- Pb3SSeTe (space group I4mm): hybrid DFT (HSE06) calculated band gap 0.97 eV
- SnGe4C (space group Imm2), P = 3 GPa: DFT (r2SCAN) (remark: without LO-TO splitting) highest zone-center phonon frequency 530 cm⁻¹
- In2AlGaS4 (space group C2): DFT (r2SCAN) bulk modulus 22 GPa
- Ta5V (space group Cmmm), +1.5% biaxial strain parallel to (010): DFT (r2SCAN) (remark: without LO-TO splitting) highest zone-center phonon frequency 218 cm⁻¹
- Co4Sb3AsS4 (space group P1): hybrid DFT (HSE06) density 6.993 g/cm³, mean distance to the nearest neighbour 2.332 Å, lattice constant a 5.753 Å, lattice constant b 5.761 Å, lattice constant c 5.761 Å, mean distance from As to its 4 nearest neighbours 2.409 Å
- SrMgTl2Cl6 (space group R-3): hybrid DFT (HSE06) calculated band gap 5.38 eV
- Mg7ZnO8 (space group Cmmm): DFT-PBEsol (remark: without LO-TO splitting) highest zone-center phonon frequency 572 cm⁻¹
- TiVZn4 (space group F-43m): hybrid DFT (HSE06) (remark: not the ground state) density of states within about 0.2 eV of the Fermi level 0.197 states/eV per atom, spin polarisation near the Fermi level -35.98 %, largest spin moment on one atom 3.063 μB
- ZrAgZn (space group P-6m2): r²SCAN-L volume 17.9 Å³ per atom
- Hf2S3Te (space group P3m1): DFT (r2SCAN) calculated band gap 0.00 eV
- V3Mn6Zn2Cd (space group Cmmm): DFT-PBEsol (remark: doubtful) net magnetic moment 0.73 μB per atom
- Cs3Na3P2 (space group R-3m): PBEsol+D3 lowest optical phonon at the zone centre (negative if imaginary) 41.23 cm⁻¹
- Be2ZnCdS4 (space group Pc), on the lattice of Be2ZnCdSe4: HSEsol calculated band gap 3.40 eV
- Ca4PAsI2 (space group P2/m): DFT (r2SCAN) mean electronic relative permittivity 5.488, long-wavelength refractive index (mean over directions) 2.343
- RhAg (space group P-3m1): LDA (VWN)+SOC density of states within about 0.2 eV of the Fermi level 1.114 states/eV per atom, mean Fermi velocity 3.284 10⁵ m/s
- CsK2Tl3I6 (space group Cm): AM05 (remark: doubtful: it includes the strain energy of another functional's geometry) energy of mixing from KTlI2 and CsTlI2 in the R3m structure 2.722 meV/atom